First-principles data

With HSE, we obtain for Cu2BaSiSe4 (I222) (uniaxially strained by -0.8% along [100]) a calculated band gap of 1.76 eV. When unstrained Cu2BaSiSe4 (trigonal) is measured, the band gap is 2.62 eV (single crystal).